Calculated properties

PbCaTi<sub>2</sub>O<sub>6</sub> [#121] by r2SCAN meta-GGA -> E<sub>f</sub> -3.00 eV per atom
ordered Si<sub>0.5</sub>Ge<sub>2.5</sub>C [#156] by MACE-MPA-0 (machine-learned potential) (remark: doubtful: it includes the strain energy of another functional's geometry) -> E<sub>f</sub> 0.96 eV per atom
ordered Ga<sub>0.6</sub>Al<sub>0.4</sub>P<sub>0.4</sub>Sb<sub>0.6</sub> [#160] by rSCAN (remark: doubtful: it includes the strain energy of another functional's geometry) -> E<sub>f</sub> -0.35 eV per atom
ZrNbC2 [P-6m2] by GGA-PBE -> E<sub>f</sub> -0.18 eV per atom
SMoO6 [P4212] by GGA-PBEsol (remark: doubtful: it includes the strain energy of another functional's geometry) -> E<sub>f</sub> -1.18 eV per atom
Ba2ZrTiO6 [P4/mmm], started as Pmm2 by r2SCAN meta-GGA (remark: doubtful: it includes the strain energy of another functional's geometry) -> E<sub>f</sub> -3.51 eV per atom
SnPtS<sub>2</sub>Se<sub>2</sub> [#10] by GGA-PBEsol (remark: doubtful: it includes the strain energy of another functional's geometry) -> E<sub>f</sub> -0.43 eV per atom
CaZrAsBr [Pmmm] by GGA-PBEsol -> E<sub>f</sub> -0.96 eV per atom
NiAgCu<sub>4</sub> [#8] by GGA-PBE -> E<sub>f</sub> 0.08 eV per atom
ordered In<sub>0.8</sub>Ga<sub>0.2</sub>P<sub>0.2</sub>Sb<sub>0.8</sub> [#8] by MACE-MPA-0 (machine-learned potential) -> E<sub>f</sub> -0.14 eV per atom
Ag<sub>2</sub>ZnSnTe<sub>4</sub> [#121] by DFT-LDA (remark: doubtful: it includes the strain energy of another functional's geometry) -> E<sub>f</sub> -0.13 eV per atom
CsLaTiNbO<sub>6</sub> [#216] by GGA-PBE (remark: doubtful: it includes the strain energy of another functional's geometry) -> E<sub>f</sub> -2.72 eV per atom
MgCdZn2O4 [P3m1] by SevenNet-l3i5 (machine-learned potential) -> E<sub>f</sub> -1.59 eV per atom
SnGe [F-43m] by r2SCAN meta-GGA (remark: doubtful: it includes the strain energy of another functional's geometry) -> E<sub>f</sub> 0.04 eV per atom
PtIr<sub>3</sub>SiGe<sub>3</sub> [#6] by GGA-PBE -> E<sub>f</sub> -0.45 eV per atom
Pb4S3Se [R-3m] by r2SCAN meta-GGA (remark: doubtful: it includes the strain energy of another functional's geometry) -> E<sub>f</sub> -0.68 eV per atom
InBNP [#38] by DFT-LDA (remark: doubtful: it includes the strain energy of another functional's geometry) -> E<sub>f</sub> 0.50 eV per atom
As<sub>2</sub>SbTe<sub>2</sub>S [#164] by GGA-PBE -> E<sub>f</sub> 0.15 eV per atom
CHf<sub>2</sub>O<sub>6</sub> [#5] by MACE-MPA-0+D3(BJ) (machine-learned potential) -> E<sub>f</sub> -2.68 eV per atom
InGaNAs [#156] by SCAN (remark: doubtful: it includes the strain energy of another functional's geometry) -> E<sub>f</sub> 0.17 eV per atom
SbAsNb₂O₈ [P1] by WC (remark: doubtful: it includes the strain energy of another functional's geometry) -> E<sub>f</sub> -2.10 eV per atom
Y<sub>5</sub>CoSn<sub>3</sub> [#193] by GGA-PBE -> E<sub>f</sub> -0.65 eV per atom
W<sub>2</sub>MoO<sub>9</sub> [#123] by LAK (remark: doubtful: it includes the strain energy of another functional's geometry) -> E<sub>f</sub> -2.25 eV per atom
Ca3Fe2W2O12 [Pm] by PBE+U -> E<sub>f</sub> -2.54 eV per atom